{"formula": "InGaPAs", "sg": "Pm", "case": "+3% biaxial strain in the (100) plane", "xc": "PET-OMat-S (machine-learned potential)", "volume [Å^3/atom]": 26.2}
{"formula": "Co7Ni intermetallic", "sg": "Pmm2, No. 25", "case": "+1.5% (001) biaxial strain, out-of-plane dimension fixed", "xc": "r²SCAN", "average nearest-neighbour interatomic distance [Å]": 2.475, "shortest bond length from Ni to its first coordination sphere [Å]": 2.480, "longest Ni–neighbour distance in the first coordination sphere [Å]": 2.511}
{"formula": "CuCdS2 (copper cadmium sulfide)", "sg": "P-4m2, No. 115", "case": "under an applied pressure of 4 GPa", "xc": "LDA", "electronic DOS in a window of about ±0.2 eV centered on the Fermi energy [states/eV per atom]": 0.717, "average Fermi velocity [10⁵ m/s]": 3.236}
{"formula": "Pb2SeS", "sg": "P-4m2, No. 115", "xc": "PBEsol", "remark": "doubtful: the gap is so narrow that the bands may be inverted", "orientationally averaged effective hole mass (harmonic average) [mₑ]": 0.557}
{"formula": "CrTiHfN3 (chromium titanium hafnium nitride)", "sg": "P3m1, No. 156", "case": "-1.2% [0001] uniaxial strain", "xc": "PBEsol", "mean strain normal to the load axis [%]": 0.319}
{"formula": "MnO (manganese oxide)", "sg": "R-3m, No. 166", "xc": "PBEsol+U", "maximum site-projected spin moment [Bohr magnetons]": 4.625, "observed": "ordered moment = 4.7 μB (NaCl type, rhombohedrally distorted, for Mn)"}
{"formula": "2H-SiC", "case": "-0.75% [11-20] uniaxial strain", "xc": "PBEsol", "low-frequency dielectric constant": 10.6, "observed": "unstrained SiC (phase not stated): static permittivity = 10 (300 K)"}
{"formula": "zinc-blende HgSe", "sg": "F-43m", "case": "+1.5% biaxial strain in the (001) plane", "xc": "Stillinger-Weber (force field)", "E_strained − E_unstrained [meV per atom]": 2.394, "mean biaxial stress (tension positive) [GPa]": 0.899}
{"formula": "Re3Mn3Pt2 intermetallic", "sg": "Amm2, No. 38", "xc": "LDA", "remark": "doubtful", "electronic DOS in a window of about ±0.2 eV centered on the Fermi energy [states/eV per atom]": 0.469}
{"formula": "SnNiPF", "sg": "P4/mmm, No. 123", "case": "under an applied pressure of 8 GPa", "xc": "LDA (VWN)", "magnetic moment per atom [Bohr magnetons per atom]": 0.16}
{"formula": "RuNbO4 (ruthenium niobium oxide)", "sg": "Cmmm, No. 65", "case": "ε_biax = +2.4% in the (100) plane", "xc": "PBE", "magnetic moment per atom [Bohr magnetons per atom]": 0.00}
{"formula": "In2AlBi3 intermetallic", "sg": "P3m1, No. 156", "xc": "PBEsol", "remark": "doubtful", "electronic DOS in a window of about ±0.2 eV centered on the Fermi energy [states/eV per atom]": 0.065}
{"formula": "NaLiGe2 (sodium lithium germanide)", "sg": "Imm2, No. 44", "xc": "PBE", "volume [Å^3/atom]": 27.3}
{"formula": "Li3Fe2CoO6 (lithium iron cobalt oxide)", "sg": "C2/m, No. 12", "xc": "PBE+U", "maximum site-projected spin moment [Bohr magnetons]": 4.280}
{"formula": "CdZnO2", "sg": "P3m1", "case": "+1% biaxial strain in the (0001) plane", "xc": "PET-OMat-S (machine-learned potential)", "volume [Å^3/atom]": 14.8}
{"formula": "EuH2 (europium hydride)", "sg": "Fm-3m, No. 225", "xc": "PBE+SOC", "remark": "doubtful", "electronic DOS in a window of about ±0.2 eV centered on the Fermi energy [states/eV per atom]": 0.866}
{"formula": "VNbS4 (vanadium niobium sulfide)", "case": "two-dimensional (2D) nanosheet, uniaxial ε = -1% along the shortest lattice translation", "xc": "LDA", "remark": "doubtful", "E_strained − E_unstrained [meV per atom]": 0.840, "2D uniaxial stress σ (positive in tension) [N/m]": -1.024}
{"formula": "PbGe2SiO8", "sg": "Pmmm, No. 47", "xc": "HSE06", "calculated VBM–CBM gap [eV]": 1.73}
{"formula": "RbCa4AsO3", "sg": "P-6m2, No. 187", "xc": "RPBE", "calculated E_g^dir [eV]": 1.893}
{"formula": "Sn3Si4C5Ge2", "sg": "Cm", "xc": "rev-vdW-DF2", "electronic DOS in a window of about ±0.4 eV centered on the Fermi energy [states/eV per atom]": 0.190}
{"formula": "rock-salt SrSe", "sg": "Fm-3m, No. 225", "case": "ε_biax = +2% in the (001) plane", "xc": "GW (G0W0@PBE)", "calculated VBM–CBM gap [eV]": 3.51, "observed": "unstrained SrSe (NaCl type, Fm-3m): band gap = 3.81 eV (single crystal, 2 K, indirect, X conduction band to Gamma valence band)"}
{"formula": "Ag4OS", "sg": "P-43m, No. 215", "xc": "MACE-MPA-0 (machine-learned potential)", "remark": "without LO-TO splitting", "ω_max(Γ) [cm⁻¹]": 465}
{"formula": "Co3Ni3Cu2", "sg": "Pmm2", "xc": "WC", "magnetic moment per atom [Bohr magnetons per atom]": 0.82}
{"formula": "TaNbSe2S2I4", "case": "two-dimensional (2D) nanosheet", "xc": "HSE06@PBE", "calculated E_g^dir [eV]": 2.255}